Calculated properties

r²SCAN gives Nb6PdGa [Pm-3] a density of states within about 0.2 eV of the Fermi energy of 1.463 states/eV per atom.
TASK predicts that Mo5V3 [Cmmm] (on the lattice of Mo5Cr3) has a density of states within about 0.2 eV of the Fermi energy of 0.442 states/eV per atom.